First-principles data

an independent-particle absorption spectrum (r2SCAN+U, shifted to HSE06's gap) run on ferberite (FeWO4) in P2/c, gap: HSE06, wavelength: 589, thickness: 500 finished: calculated height of the onset of absorption above the band gap = 0.24 eV, refractive index at 589 nm = 2.46, birefringence at 589 nm = 0.202 [lab value: refractive index 2.305 (ferberite, single listed value for biaxial crystal)]
an independent-particle absorption spectrum (r2SCAN, shifted to HSE06's gap) run on Ba2Si(BF4)2F6 in P1, gap: HSE06, wavelength: 258, thickness: 500 finished: calculated height of the onset of absorption above the band gap = 0.64 eV, refractive index at 258 nm = 1.46, birefringence at 258 nm = 0.012
an independent-particle absorption spectrum (r2SCAN, shifted to HSE06's gap) run on Cs₅GeH₃N₂O₃ in C2/m, #12, gap: HSE06, wavelength: 589, thickness: 500 finished: calculated height of the onset of absorption above the band gap = 0.83 eV, refractive index at 589 nm = 1.79, birefringence at 589 nm = 0.050
an independent-particle absorption spectrum (r2SCAN, shifted to HSE06's gap) run on AlMgS₅ScZn in P3m1, #156, gap: HSE06, wavelength: 589, thickness: 500 finished: calculated height of the onset of absorption above the band gap = 1.25 eV, refractive index at 589 nm = 2.50, birefringence at 589 nm = 0.037
an independent-particle absorption spectrum (r2SCAN, shifted to HSE06's gap) run on Ba₃F₄P₂ in C222, #21, gap: HSE06, wavelength: 589, thickness: 500 finished: calculated height of the onset of absorption above the band gap = 0.00 eV, refractive index at 589 nm = 2.27, birefringence at 589 nm = 0.453
an independent-particle absorption spectrum (r2SCAN, shifted to HSE06's gap) run on BaTe₄Y₂ in Pnma, #62, gap: HSE06, wavelength: 589, thickness: 500 finished: calculated height of the onset of absorption above the band gap = 0.72 eV, refractive index at 589 nm = 3.11, birefringence at 589 nm = 0.140
an independent-particle absorption spectrum (r2SCAN, shifted to HSE06's gap) run on BLiO₈Si₃ in P1, #1, gap: HSE06, wavelength: 589, thickness: 500 finished: calculated height of the onset of absorption above the band gap = 0.96 eV, refractive index at 589 nm = 1.55, birefringence at 589 nm = 0.008
an independent-particle absorption spectrum (r2SCAN, shifted to HSE06's gap) run on LiInSnP2S in Pca21, gap: HSE06, wavelength: 589, thickness: 500 finished: calculated height of the onset of absorption above the band gap = 0.08 eV, refractive index at 589 nm = 3.06, birefringence at 589 nm = 0.064
an independent-particle absorption spectrum (r2SCAN+rVV10, shifted to HSE06's gap) run on BaF₅Tl in P2₁2₁2₁, #19, gap: HSE06, wavelength: 589, thickness: 500 finished: calculated height of the onset of absorption above the band gap = 0.10 eV, refractive index at 589 nm = 1.69, birefringence at 589 nm = 0.056
an independent-particle absorption spectrum (r2SCAN, shifted to G0W0's gap) run on HgO₇Sb₂Sr in Imma, #74, gap: G0W0, wavelength: 589, thickness: 500 finished: calculated height of the onset of absorption above the band gap = 0.91 eV, refractive index at 589 nm = 1.97, birefringence at 589 nm = 0.056
an independent-particle absorption spectrum (r2SCAN, shifted to G0W0's gap) run on CsGeScSe₄ in I-4, #82, gap: G0W0, wavelength: 589, thickness: 500 finished: calculated height of the onset of absorption above the band gap = 0.17 eV, refractive index at 589 nm = 2.21, birefringence at 589 nm = 0.134
an independent-particle absorption spectrum (r2SCAN, shifted to HSE06's gap) run on As₂Cu in P2₁/c, #14, gap: HSE06, wavelength: 589, thickness: 500 finished: calculated height of the onset of absorption above the band gap = 0.15 eV, refractive index at 589 nm = 5.11, birefringence at 589 nm = 0.889
an independent-particle absorption spectrum (r2SCAN, shifted to HSE06's gap) run on GeH₃N₂O₃Rb₅ in P-1, #2, gap: HSE06, wavelength: 589, thickness: 500 finished: calculated height of the onset of absorption above the band gap = 0.52 eV, refractive index at 589 nm = 1.69, birefringence at 589 nm = 0.046
an independent-particle absorption spectrum (r2SCAN, shifted to G0W0's gap) run on Mg3Si4(BF4)6F16 in P-3, gap: G0W0, wavelength: 150, thickness: 500 finished: calculated height of the onset of absorption above the band gap = 0.33 eV, refractive index at 150 nm = 1.30, birefringence at 150 nm = 0.002
an independent-particle absorption spectrum (r2SCAN, shifted to HSE06's gap) run on fergusonite NbO₄Y in C2/c, #15, gap: HSE06, wavelength: 589, thickness: 500 finished: calculated height of the onset of absorption above the band gap = 0.15 eV, refractive index at 589 nm = 2.14, birefringence at 589 nm = 0.118